DFT results

formula  space group  case  functional  remark  result
CaC2-type C2Y  -  S substitutional on C, 6.25% S  DFT-PBEsol  -  DOS near EF (about ±0.4 eV) 0.240 states/eV per atom
MgO8Zn7  R3m  neutral O monovacancy (site 2 of 8), 48-atom cell, from the pure elements  r2SCAN+rVV10  doubtful: it includes the strain energy of another functional's geometry  E_form 4.32 eV
Mn4MoV  F-43m  Co substitutional on Mn, 1 in 16  SCAN+rVV10  -  DOS near EF (about ±0.4 eV) 1.261 states/eV per atom
Ge8SSe3Te4  -  free-standing 2D crystal  PET-MAD-S 1.6 (machine-learned potential)  doubtful: it relaxed to a cell whose proportions differ from the given one's by over 8%  E_form -0.04 eV per atom
(001) C4Nb2Ti3 surface  C2/m  19.6 Å film  hybrid DFT (HSE06)  -  calculated electronic band gap 0.00 eV
FeRh5Ga4  P4/mmm  (110) surface, 4.2 Å film  HSEsol  doubtful: it includes the strain energy of another functional's geometry  E_surf 1.99 J m-2
Cd4S5Zn  -  thin (010)-oriented layer, about 10 Å thick ({110} on the underlying cubic axes)  TASK  -  ionisation energy 6.23 eV
As3In4N  P-4m2  C substitutional on N, 1 in 4  SevenNet-0+D3(BJ) (machine-learned potential)  -  substitution energy 1.90 eV